Calculated properties

| Formula | Symmetry | Functional | Remark | Result |
|---|---|---|---|---|
| ScTi<sub>2</sub>N | Cmmm | DFT (r2SCAN) | metallic, and in good metals electrons carry most of the heat | electronic heat conductivity λ<sub>e</sub> at 300 K by the Wiedemann–Franz–Lorenz law 23 W/mK; B/G 1.69; longitudinal speed of sound 7.28 km/s; shear wave velocity 4.19 km/s; mean sound velocity v<sub>m</sub> 4.65 km/s; T<sub>Debye</sub> 560 K; glass limit of κ<sub>lat</sub> 1.4 W/mK |
| Ba<sub>2</sub>PtZn<sub>3</sub>Sn<sub>4</sub> | P-4m2 | DFT (r2SCAN) | - | mass per unit volume 7.49 g/cm³ |
| Hf2ZrSi | Cmcm | DFT (r2SCAN) | - | average Hf Bader charge 0.57 e; average Zr Bader charge 0.96 e; average Si Bader charge -2.10 e |
| LaCoAl4 | Cmcm | DFT (r2SCAN) | - | average atomic basin volume of lanthanum from Bader analysis 21.9 Å³; average atomic basin volume of cobalt from Bader analysis 27.9 Å³; average atomic basin volume of aluminum from Bader analysis 15.1 Å³ |